Simulation summary

Crystal & Space group & Theory & Li-site V_zz [×10²¹ V/m²] & η of the EFG at Li & Unsigned quadrupole coupling constant (QCC) of Li [MHz] & Li NQR frequency ν_NQR (highest line) [MHz] & Co-site V_zz [×10²¹ V/m²] & η of the EFG at Co \\
\hline
LiCoPtS4 & Imma, orthorhombic & r²SCAN & -0.051 & 0.86 & 0.050 & 0.028 & -2.42 & 0.61 \\